According to r²SCAN, cubic Pd₇In (No. 225) has a cell length a of 7.901 Å.

At the HSE06 level, neutral interstitial magnesium in hexagonal Mg₃RuRh₂Sn₃ (No. 189) (calculated in a cell of 27 atoms) shows a N(E) within ~0.4 eV of E_F of 0.317 states/eV per atom.

According to N12, the (100) surface plane of monoclinic CuAl₁₁ (No. 12) (film thickness 14.5 Å) (remark: doubtful: it includes the strain energy of another functional's geometry) has a surface formation energy of 1.13 J/m².

According to r²SCAN, a germanium-on-sulfur substitution in cubic Ag₄TeO₄S (No. 198) (substituted fraction x = 1/4) has a calculated largest E_g near the Fermi energy of 0.854 eV and a calculated E_gap (HOMO-LUMO) of 0.000 eV.

At the LDA level, a rhenium-on-tantalum substitution in wolframite InTaO₄ (No. 13) (substituted fraction x = 1/4) shows a total magnetic moment per cell of 2.002 μB and a maximum site-projected spin moment of 1.393 μB.

At the r²SCAN level, Pb substituting for In in La4InTe3 (I4/mmm) (1 in 4) shows a cell length a of 6.522 Å, a c lattice constant of 13.09 Å, a mean dopant-site bond length (CN = 6) of 3.270 Å and a relative change in volume per atom of 0.200 %.

At the LAK level, a neutral hydrogen interstitial in rhombohedral KNa₂Cu₃P₂ (No. 166) (calculated in a cell of 32 atoms) shows a calculated largest E_g near the Fermi energy of 0.219 eV and a calculated E_gap (HOMO-LUMO) of 0.000 eV.

According to PBEsol+DMFT, the (010) surface plane of double perovskite In₂MnNiO₆ (film thickness 8.0 Å) has a calculated energy band gap of 1.75 eV.